Task: estimate the SCAN result for Al2InYO6 (space group No. 146).
Answer: calculated bandgap energy 4.07 eV

Experiment gives bulk MgSe (zinc blende, F-43m) a band gap of 4.05 eV (300 K).
Task: estimate the DFT-PBEsol result for B4 MgSe(11-20) surface (10.5 Å film).
Answer: calculated bandgap energy 2.77 eV